{"compound": "orthorhombic titanium nickel germanide (TiNiGe₂)", "space_group": "Pmn2₁, #31", "system": "(100) surface plane, 7.7 Å slab", "method": "DFT (PBEsol)", "WF [eV]": 4.4}
{"compound": "GeSiO4", "space_group": "P21", "system": "(100) surface, 4.3 Å film", "method": "DFT (PBEsol)", "specific surface energy [J/m^2]": 0.5}
{"compound": "monoclinic vanadium hafnium sulfide (VHfS₄)", "space_group": "P2/m, #10", "system": "nanosheet, 2-layer-thick film", "method": "DFT-LDA", "computed band gap E_g [eV]": 0.0}
{"compound": "rhombohedral SbInSeTe₂", "space_group": "R3m, #160", "system": "nanosheet, 1-layer", "method": "PBE+D3(BJ)", "remark": "doubtful", "VBM depth below vacuum [eV]": 4.8}
{"compound": "intermetallic CoFe", "system": "(110) surface slab, thickness ~10 Å, Hf replacing the outermost Fe atoms", "method": "DFT (PBEsol)", "WF [eV]": 3.8}
{"compound": "HfSiO4", "space_group": "Cmmm", "system": "(010) surface, 13.1 Å film", "method": "HSE06@PBE", "VBM depth below vacuum [eV]": 8.5}
{"compound": "As", "system": "substitutional Te (Te_As) in a sheet, substituted fraction x = 1/32", "method": "HSE06 hybrid DFT", "highest spin moment of any atom [Bohr magnetons]": 0.208}
{"compound": "GaCsS₂-mC16", "space_group": "C2/c, #15", "method": "HSE06@PBE", "computed band gap E_g [eV]": 4.0}